Simulation summary

Ga dangling bond (backed by two As and one O) with added O near the interface of Al2O3 on cation-terminated In0.5Ga0.5As(001), 0.4 Å into the In0.5Ga0.5As from interface 1, the upper cation-terminated (001) face of In0.5Ga0.5As against Al2O3; HISS (remark: one site in one model; one charge is only metastable; a lower structure may be missing; the passivant also bonds to other atoms; includes a wider rearrangement of the stack; the same calculation in HSE06 missed its lab check); thermodynamic charge-state transition energy (0/-1) from the valence band top of In0.5Ga0.5As -0.13 eV